Computed values

[RPBE//rev-vdW-DF2] Cu(Me-amd) adsorbed on Al-terminated θ-CuAl2(001) precovered with 15.7 Al per nm², 1.46 nm² cell, Me-amd: N,N'-dimethylacetamidinate (remark: the same calculation in rev-vdW-DF2 missed its lab check on clean surfaces; the surface itself rearranges; an adsorbed state may be short-lived): energy of adsorption (negative = exothermic) = -3.61 eV
[transition-state theory on r2SCAN+rVV10] amorphous Na2Si2O5, one H2O molecule, at one cell's bottleneck, in a ring of 4 Na, 2 Si and 6 O atoms, centred 1.45 Å from the nearest atom of the undisturbed glass, closest contact H to O 1.53 Å (remark: not checked against measurements; a learned potential made the glass; bonds of the glass change; for the intact gas, which may also react with the glass; a lower path may be missing; uncertain by an order of magnitude or more; a real film may be far more permeable): log₁₀ gas permeability in mol·m/(m²·s·Pa), that cell, dilute limit, 200 °C = -13.2, log₁₀ gas permeability in mol·m/(m²·s·Pa), that cell, dilute limit, 400 °C = -14.0